compound & space group & case & functional & result \\
\hline
YTeBr & Pmmn & biaxially strained by +2% in the (001) plane, cell otherwise fixed & rVV10 & energy relative to the unstrained cell 7.353 meV/atom; mean in-plane stress, positive in tension 1.602 GPa \\
GaAl$_{3}$BAs$_{5}$ & R3m & (0001) biaxial strain, ε = -0.75% & PET-OMat-S (machine-learned potential) & energy relative to the unstrained cell 1.209 meV/atom; mean in-plane stress, positive in tension -1.199 GPa \\
Mg$_{2}$Cd$_{3}$SSe$_{4}$ & R3m & (0001) biaxial strain, ε = -1.5% & r²SCAN & energy relative to the unstrained cell 3.446 meV/atom; mean in-plane stress, positive in tension -1.375 GPa \\
tungstenite (tungsten disulphide) & P6$_{3}$/mmc & under uniaxial strain of +1% in the [11$\bar{2}$0] direction & r2SCAN+D3(BJ) & energy relative to the unstrained cell 1.277 meV/atom; uniaxial stress, positive in tension 2.335 GPa \\
InAl$_{2}$P$_{3}$ & Imm2 & (001) biaxial strain, ε = -1.2% & r²SCAN & energy relative to the unstrained cell 2.532 meV/atom; mean in-plane stress, positive in tension -1.541 GPa \\
low cristobalite (silicon dioxide) & - & (110) biaxial strain, ε = +2% & BEEF-vdW & energy relative to the unstrained cell 1.083 meV/atom; mean in-plane stress, positive in tension 1.000 GPa \\
rocksalt gallium(III) nitride & - & (110) biaxial strain, ε = +1.5% & GGA-PBEsol & energy relative to the unstrained cell 6.729 meV/atom; mean in-plane stress, positive in tension 7.642 GPa \\
β-tellurium(VI) oxide & - & (10$\bar{1}$0) biaxial strain, ε = +1.6% & PET-MAD-S 1.6 (machine-learned potential) & energy relative to the unstrained cell 5.331 meV/atom; mean in-plane stress, positive in tension 4.537 GPa \\
NaInSnF$_{6}$ & P312 & (0001) biaxial strain, ε = +1% & r²SCAN & energy relative to the unstrained cell 0.469 meV/atom; mean in-plane stress, positive in tension 0.414 GPa \\
Al$_{2}$NP & Cm & -3% [100] uniaxial strain, lateral dimensions fixed & TM & energy relative to the unstrained cell 10.80 meV/atom; uniaxial stress, positive in tension -7.927 GPa \\
zincblende indium(III) antimonide & F$\bar{4}$3m & under uniaxial strain of -1% in the [110] direction & LAK & energy relative to the unstrained cell 0.741 meV/atom; uniaxial stress, positive in tension -0.551 GPa \\
zincblende magnesium telluride & - & under uniaxial strain of -1.2% in the [110] direction & DFT-LDA & energy relative to the unstrained cell 0.574 meV/atom; uniaxial stress, positive in tension -0.429 GPa \\
MgCdZn$_{4}$Se$_{2}$Te$_{4}$ & C222 & +1.2% shear deformation between [100] and [010] & DFT-LDA & energy relative to the unstrained cell 0.388 meV/atom; shear stress 0.318 GPa \\
GaAl3As2PSb & Pm & -1% biaxial strain in the (001) plane & GFN1-xTB (tight binding) & energy relative to the unstrained cell 1.865 meV/atom; mean in-plane stress, positive in tension -1.316 GPa \\
chalcopyrite MgSiN2 & I-42d & +1% biaxial strain in the (001) plane & vdW-DF2 & energy relative to the unstrained cell 1.275 meV/atom; mean in-plane stress, positive in tension 1.897 GPa \\
MgGeP$_{2}$O$_{8}$ & C2/m & under uniaxial strain of -1% in the [001] direction & r2SCAN-L & energy relative to the unstrained cell 0.575 meV/atom; uniaxial stress, positive in tension -1.231 GPa \\
L12 TiPd3 & Pm-3m & +3% uniaxial strain along [111], other dimensions held & CHGNet 0.3.0 (machine-learned potential) & energy relative to the unstrained cell 7.311 meV/atom; uniaxial stress, positive in tension 4.996 GPa \\
Ga$_{3}$NP$_{2}$ & I$\bar{4}$m2 & under uniaxial strain of -2% in the [001] direction & r²SCAN & energy relative to the unstrained cell 2.359 meV/atom; uniaxial stress, positive in tension -2.134 GPa \\
Zn4SSeTe2 & Cm & +3% uniaxial strain along [010] & GGA-PBEsol & energy relative to the unstrained cell 4.669 meV/atom; uniaxial stress, positive in tension 2.027 GPa \\
GaSiO$_{3}$ & P$\bar{3}$1m & +0.75% shear deformation between [0001] and [11$\bar{2}$0] & GGA-PBEsol & energy relative to the unstrained cell 0.083 meV/atom; shear stress 0.309 GPa \\
Pb2Sn2HgS5 & Cm & +1.5% biaxial strain in the (010) plane & r²SCAN & energy relative to the unstrained cell 3.127 meV/atom; mean in-plane stress, positive in tension 1.244 GPa \\
anhydrite II (calcium sulphate) & - & under uniaxial strain of -0.8% in the [100] direction & PET-OMat-S (machine-learned potential) & energy relative to the unstrained cell 0.281 meV/atom; uniaxial stress, positive in tension -0.852 GPa \\
Li$_{3}$N (trilithium nitride) & Pm$\bar{3}$m & under uniaxial strain of +2% in the [001] direction & BEEF-vdW & energy relative to the unstrained cell 1.714 meV/atom; uniaxial stress, positive in tension 2.154 GPa \\
In5AlP4Sb2 & P3m1 & -0.75% uniaxial strain along [1-100] & r2SCAN+D3(BJ)-ATM+SOC & energy relative to the unstrained cell 0.368 meV/atom; uniaxial stress, positive in tension -0.581 GPa \\